| Crystal | Space group | System | Functional | E_form [eV per atom] | experiment |
|---|---|---|---|---|---|
| NpSc5Ru6 | Cmmm | - | r²SCAN | -0.60 | - |
| Ru4Ir3 | P6_3/m | - | r²SCAN | -0.04 | - |
| Hg2TeO5 | C2/c | - | r²SCAN | -0.73 | - |
| Zr2TaGe2 | P4/mbm | - | r2SCAN+rVV10 | -0.81 | - |
| AlB2-type DyGa2 | - | - | r²SCAN | -0.77 | - |
| Cr7TcN16 | P-6m2 | - | r²SCAN | -0.28 | - |
| CdSb2Se4 | C2/m | - | r²SCAN | -0.40 | - |
| ZrCrSi | Pnma | no spin | r²SCAN | -0.54 | - |
| Sr16LuSc15O40 | Cm | - | r²SCAN | -3.43 | - |
| La3Co2B2N3 | I4/mmm | - | r²SCAN | -1.08 | - |
| MgAu8Sn2 | Immm | - | r²SCAN | -0.16 | - |
| SnS2 | I-42d | - | r2SCAN+rVV10 | -0.41 | SnS2 (P-3m1): formation enthalpy -167 kJ/mol (298 K) |
| wurtzite GaAs | - | - | r2SCAN+rVV10 | -0.42 | GaAs (F-43m): formation enthalpy -71 kJ/mol, or -0.368 eV/atom (298 K) |
| Ba2Gd2O5 | P4mm | - | r²SCAN | -3.21 | - |
| Gd3InO6 | R-3 | - | r2SCAN+rVV10 | -3.30 | - |
| LaScCu4 | P6/mmm | - | r²SCAN | -0.21 | - |
| ZrIrBe | Pmma | - | r²SCAN | -0.80 | - |
| La6SnO12 | P-1 | - | r²SCAN | -3.16 | - |
| Sc2Te3 | Fddd | - | r2SCAN+rVV10 | -1.44 | - |
| ZrAgZn | P6_3/mmc | - | r²SCAN | -0.19 | - |
| Th4GeSe3 | I4/mmm | - | r²SCAN | -1.57 | - |
| Hf3Co2Zn3 | P-62m | - | r²SCAN | -0.27 | - |
| Mg2Zr3O8 | C2/m | - | r²SCAN | -3.32 | - |
| MgZr3O | Cmcm | - | GGA-PBEsol | -1.10 | - |